Calculated properties

crystal  method  result
Au(100)/Ag2ZnSiO4(010) stack  r²SCAN+rVV10  d_min (film–substrate) 2.37 angstrom; dipole-induced potential shift at the interface -0.258 eV
I4/mmm Ba2ZrS4(001) on P2/c ScTaO4(010)  r²SCAN+rVV10  work of interfacial separation 1.23 J/m²; d_min (film–substrate) 2.57 angstrom; dipole-induced potential shift at the interface -0.983 eV
P(010) on a PbS(100) substrate  r²SCAN+rVV10 with HSE06 band edges  valence-band edge of P above that of PbS -0.0506 eV; conduction-band edge of P above that of PbS -0.101 eV
CaGe/Si(111) Schottky contact  r2SCAN meta-GGA  specific interface energy γi 0.432 J/m²
Al(111)/AlO2H(100) stack, lattice match 2  r²SCAN+rVV10  d_min (film–substrate) 2.03 angstrom; dipole-induced potential shift at the interface 0.808 eV
Immm Na2PtO2(010) on Pnnm CaCl2(110), fit 2  r²SCAN+rVV10  work of interfacial separation 1.07 J/m²; d_min (film–substrate) 2.26 angstrom; dipole-induced potential shift at the interface -2.09 eV
I4/mcm Zr2Ni(211) on Im-3m W(110)  r²SCAN+rVV10  work of interfacial separation 4.93 J/m²; d_min (film–substrate) 2.43 angstrom; contact potential difference Φ(Zr2Ni) − Φ(W) -0.978 eV
monolayer GaS on RuO2(110)  r²SCAN+rVV10  work of adhesion W_adh for rigid separation 0.345 J/m²; out-of-plane spacing between the 2D layer and the electrode 2.43 angstrom; work function Φ of the contact 5.48 eV; change in vacuum level upon adsorption of the 2D material -0.0794 eV